r²SCAN+rVV10 predicts that the band of the rock of CH2 bonded to C and Si (the higher in wavenumber of 2 such; one mode per cell) at the reacting site after the step O-H* + Si(nPr)(OMe)3 → O-Si(nPr)(OMe)2* + MeOH on a-SiO2 surface at a coverage of 4.1 OH/nm² (supercell cross-section 1.5 nm²) (remark: one small patch, and a learned potential made the glass; the product may have lower forms) has a participation of the named motion in the band of 19 %.
r²SCAN+rVV10 predicts that a 180° ferroelectric domain wall lying in the (31-40) plane of wurtzite ZnO (IDB* inversion domain boundary, kinks every 3½ unit cells, wall step by motion of these kinks) has a mean bond distance around Zn atoms in the domain interior of 1.967 Å, a mean Zn bond length at the domain wall of 1.966 Å and a d_mean(Zn) at the domain-wall-motion transition state of 1.963 Å.
transition-state theory on r²SCAN+rVV10 predicts that the reaction MoO2Br2 → MoO2Br* + Br* (with one of the surface's OH pulled off it and onto the Mo) on Cu2O(100) surface bearing 5.6 bridging OH groups per nm², representing the native oxide of copper (supercell area 1.43 nm², p_gas = 10 Pa) (remark: this method missed its lab check on sticking probabilities; an electron probably moves on adsorption) has an Arrhenius activation energy of the reaction from the adsorbed state at 250 °C of 0.44 eV, a base-10 logarithm of the Arrhenius A factor for reaction from the adsorbed precursor state in s⁻¹ at 250 °C of 12.8, a log10 k_fwd (k_fwd in s⁻¹, adsorbed reactant) at 250 °C of 8.6 and a log10 of the site-normalized forward reaction rate in s⁻¹ at 250 °C, treating the reaction as irreversible of 4.1.
r²SCAN+rVV10 predicts that cation–anion codoped Pca2₁ Hf0.5Zr0.5O2 (Ta on 3.12% of cation sites, N on 1.56% of anion sites) (0 GPa, Zr16Hf15TaO63N quasirandom supercell, single configuration, single domain, 1-axis on the long axis, 3-axis on the polarization vector as defined from cubic fluorite) has a clamped-ion piezoelectric stress constant e33 of 0.64 C m⁻², an e33 − e33^(0), with e33^(0) the clamped-ion term of -2.12 C m⁻² and a clamped-ion elastic stiffness C33 of 442 GPa.
ωB97X-D3(BJ) gives gaseous MoO2Br2⁺ (doublet, cation of: dibromodioxomolybdenum) a centre-to-ligand Mo–O distance of 1.639 Å, a centre-to-ligand Mo–Br distance of 2.443 Å, an angle between two Mo–Br bonds of 77 deg, a smallest angle between Mo–Br and Mo–O bonds at the same Mo atom of 117 deg, a largest Br–Mo–O bond angle of 118 deg and an angle between two Mo–O bonds of 108 deg.
HSE06-D3(BJ)//r²SCAN+rVV10 predicts that the etch step (*Ge)GeCl3 → *GeCl + GeCl2(g) (GeCl2 leaving; once the site has reacted with 2 Cl2) on Si0.5Ge0.5(100) (2×1) reconstruction with one Cl on each atom of the dimers (site with one Ge initially bonded to three Cl (2.17, 2.17, 2.18 Å) and one Ge (2.57 Å), cell area 1.22 nm²) (remark: r2SCAN+rVV10 missed its lab check on barriers; a lower path may exist; includes the strain of a crowded layer; one random arrangement of the alloy) has an E_act of 0.55 eV, a reverse barrier height referenced to the adsorbed products of 0.73 eV and an overall activation barrier including product desorption (maximum energy increase from any state to a subsequent one) of 0.58 eV.
r²SCAN-D4//ωB97X-D3(BJ) gives the electron-induced heterolytic cleavage CH2OH → HOCH⁺ + H⁻ in the gas phase (parent molecule: hydroxymethyl radical) (remark: not checked against measurements) a reaction threshold energy from thermochemistry at 0 K of 11.68 eV.
DFT-r2SCAN gives B on In's site at the P core of the Lomer edge dislocation in InP (space group F-43m) (Burgers vector 1/2⟨110⟩, line along ⟨110⟩, glide plane (001), core structure: 5/7 ring, one defect per 16.7 Å of line) (remark: this method missed its lab check in Si; the crystal between the cell's cores is strongly sheared) a defect–dislocation binding energy for q = 0, positive for attraction of 1.47 eV.
HSE06 ΔSCF on r²SCAN geometries gives an In atom (neighbours O at 2.05, 2.15, 2.17 and 2.21 Å; H at 1.81 Å; nearest metal Zn at 3.20 Å; 1.81 Å from the defect) at an O vacancy holding one H (charge +1; as H on metal; the missing O was bonded to 2 In and 1 Zn; nearest metals In at 1.9 Å, In at 2.0 Å, In at 3.2 Å, Zn at 3.4 Å and In at 3.4 Å) in amorphous InGaZnO4 of low density (5.53 g/cm³) (remark: not checked against measurements; a learned potential made the glass; includes a lasting rearrangement of the glass; without the cell's charged background, about 0.2 eV higher per unit of positive charge) an In 3d binding energy relative to the average for indium in the defect-free film of -0.11 eV.
DFT-r2SCAN gives an O atom (bonded to 1 In and 3 Zn; 2.74 Å from the defect) at an O vacancy holding two H (charge +2; as one H on metal and a hydroxyl; the missing O was bonded to 2 In and 2 Zn; nearest metals Zn at 1.9 Å, In at 2.0 Å, In at 2.3 Å, Zn at 3.0 Å and Zn at 3.5 Å) in a-InZnO (In:Zn = 1:2) (remark: such values missed their lab check; a learned potential made the glass) a C_Q(¹⁷O) of -2.47 MHz and a quadrupolar asymmetry of 0.87.
ωB97M(2)//PBE0-D3(BJ) predicts that the gas-phase reaction ZnMeF → ZnF + Me (remark: the same calculation in ωB97M-V missed its lab check) has a bond dissociation enthalpy (BDE) at 298 K of 323.9 kJ mol⁻¹.
HSE06 ΔSCF on r²SCAN geometries gives amorphous In-Ga-Zn oxide (In:Ga:Zn = 1:3:6) (defect-free, quenched sample 4) (remark: such values missed their lab check; a learned potential made the glass) a mean O 1s − In 3d core-level binding energy difference minus that of crystalline In2O3 of 0.33 eV, an average O 1s − Ga 2p core-level binding energy difference minus that of crystalline β-Ga2O3 of -0.17 eV and a mean O 1s − Zn 2p core-level binding energy difference minus that of crystalline ZnO of -0.22 eV.
rev-vdW-DF2 predicts that the reaction IrF6* + H* → IrF5* + HF* on the Ir(211) surface (remark: this method missed its lab check; only an estimate, as no saddle converged) has an E_act vs. separately adsorbed reactants of 1.06 eV.
DFT-r2SCAN gives an O atom (bonded to 3 In and 1 Ga; 2.99 Å from the defect) at an O vacancy (charge 0; the missing O was bonded to 4 In; nearest metals In at 1.9 Å, In at 2.1 Å, In at 2.2 Å, In at 2.6 Å and In at 3.6 Å) in a-InGaO (In:Ga = 2:1) (remark: not checked against measurements; a learned potential made the glass; it may ionize in a larger cell; with the core hole its sign may differ) an initial-state ΔBE(O 1s) vs. the O mean in the defect-free film of 0.09 eV and an O 1s binding energy shift in the initial-state approximation, relative to the same atom without the defect of -0.01 eV.
harmonic transition-state theory on rev-vdW-DF2 gives the reaction Ru(acac)2(CO)2* → Ru(acac)(CO)2* + acac* on Ru(10-15) (acac: acetylacetonate) (remark: this method missed its lab check on barriers; DFT didn't follow the whole path) a decadic logarithm of the forward rate coefficient in s⁻¹ at 200 °C of 12.2, a decadic logarithm of the forward rate coefficient in s⁻¹ at 300 °C of 12.2, a decadic logarithm of the forward rate coefficient in s⁻¹ at 400 °C of 12.3, a 300 °C reverse rate constant per site at unit coverages, log10(k/s⁻¹) of -14.5 and a log10 of the probability of reaction per surface impingement from the gas at 300 °C of 0.0.
r²SCAN+rVV10 gives polar o-ZrO2 with 6.25% of the cations replaced by Si (Zr30Si2O64 SQS supercell, one configuration, matched to the polar phase's (111) plane at -1% biaxial strain, own lowest-energy orientation) (remark: not checked against measurements) an energy referenced to the polar Pca21 film of 0.0 meV per formula unit.